Calculated properties

compound  case  functional  smallest interatomic distance between non-bonded adsorbate F and surface Ga atoms [Å]  largest-magnitude change in C-F bond length on adsorption (signed) [Å]
CF4 adsorbed on bare GaAs(110)  coverage 0.74 per nm², intact  r²SCAN+rVV10  2.83  0.014